Computed values

According to r2SCAN+rVV10, against HSE06's band edges, the Pb_Bi defect in Bi2 Br12 Cd1 Mg1 Zn1 [P312] has a defect's acceptor level, above the valence-band top of 1.27 eV, a defect's deepest level, from the nearer band edge of 1.27 eV, a peak energy of the acceptor's emission of 1.88 eV and a defect's classical barrier to capture of 1.56 eV.

According to r2SCAN+rVV10, against HSE06's band edges, Al on Si's site in orthorhombic SiS2 [Ibam] (remark: relaxed again to a volume 8% smaller than its try's) has a defect's acceptor level, above the valence-band top of 0.89 eV, a defect's deepest level, from the nearer band edge of 0.89 eV, a peak energy of the acceptor's emission of 2.85 eV and a defect's classical barrier to capture of 20.34 eV.

At the r2SCAN, against HSE06's band edges level, the Ca_Y defect in Cl1 I18 Ir1 Li2 O14 Y14 [P-1] shows a defect's acceptor level, above the valence-band top of 0.50 eV, a defect's deepest level, from the nearer band edge of 0.50 eV, a peak energy of the acceptor's emission of 1.31 eV and a defect's classical barrier to capture of 1.24 eV.

According to r2SCAN, against HSE06's band edges, the Sb_Te defect in Mg2 Se1 Te3 Zn2 [P-4m2] has a defect's acceptor level, above the valence-band top of 0.74 eV and a defect's deepest level, from the nearer band edge of 0.74 eV.